DFT results

Calculations on the IrCu (11-20) surface [P-6m2, #187] (5.3 Å film) with WC (remark: doubtful: it includes the strain energy of another functional's geometry) yield a surface energy per unit area of 2.72 J/m2. Calculations on the Ge2N2O (010) surface [Cmc21, #36] (5.8 Å film) with PBE+D3 (remark: doubtful: it includes the strain energy of another functional's geometry) yield a surface energy per unit area of 1.59 J/m2.